{"formula": "4H-SiC (P63mc) with Mn on 2.78% of the Si sites (1.3×10²¹ cm⁻³)", "case": "periodic array of neutral dopants, site beside 4 C (quasi-cubic), at the undoped r2SCAN lattice, site symmetry 3m, no spin-orbit coupling", "xc": "DFT (r2SCAN)", "remark": "not checked against measurements; another form is close in energy, and other methods may prefer it", "theoretical lowest maj.-spin in-gap IB mean energy, E − E_VBM [eV]": 1.15, "theoretical minimum energy of the lowest spin-majority impurity band in the band gap, measured from the valence band maximum [eV]": 0.88, "theoretical E_top − E_VBM of the lowest majority-spin in-gap impurity band [eV]": 1.60, "electron filling of the lowest-lying majority-spin impurity band within the bandgap [%]": 83, "localisation on the Mn atom of the lowest majority-spin in-gap impurity band [%]": 51, "Mn neighbor projection of the lowest majority-spin in-gap impurity band [%]": 24}
{"formula": "W-site-doped 2H-WS2 (P63/mmc) with an atomic ratio Fe/(W + Fe) of 4.17% (7.7×10²⁰ cm⁻³)", "case": "layered bulk, periodic neutral impurities, cell held at the host r2SCAN+rVV10 lattice, point group -6m2 at the dopant, SOC neglected", "xc": "r2SCAN on r2SCAN+rVV10 geometries", "remark": "not checked against measurements; another form is close in energy, and other methods may prefer it; the valence band edge is ill-defined", "theoretical lowest maj.-spin in-gap IB mean energy, E − E_VBM [eV]": 0.26, "theoretical minimum energy of the lowest spin-majority impurity band in the band gap, measured from the valence band maximum [eV]": 0.18, "theoretical E_top − E_VBM of the lowest majority-spin in-gap impurity band [eV]": 0.34, "electron filling of the lowest-lying majority-spin impurity band within the bandgap [%]": 0.0, "localisation on the Fe atom of the lowest majority-spin in-gap impurity band [%]": 9, "Fe neighbor projection of the lowest majority-spin in-gap impurity band [%]": 16}
{"formula": "W-site-doped 2H-WS2 (P63/mmc) with an atomic ratio Mn/(W + Mn) of 4.17% (7.7×10²⁰ cm⁻³)", "case": "bulk layered crystal, periodic neutral dopants, undoped r2SCAN+rVV10 lattice, site symmetry mm2, no SOC", "xc": "r2SCAN on r2SCAN+rVV10 geometries", "remark": "not checked against measurements; another form is close in energy, and other methods may prefer it; the valence band edge is ill-defined", "theoretical lowest maj.-spin in-gap IB mean energy, E − E_VBM [eV]": 0.12, "theoretical minimum energy of the lowest spin-majority impurity band in the band gap, measured from the valence band maximum [eV]": 0.06, "theoretical E_top − E_VBM of the lowest majority-spin in-gap impurity band [eV]": 0.16, "electron filling of the lowest-lying majority-spin impurity band within the bandgap [%]": 100, "localisation on the Mn atom of the lowest majority-spin in-gap impurity band [%]": 17, "Mn neighbor projection of the lowest majority-spin in-gap impurity band [%]": 14}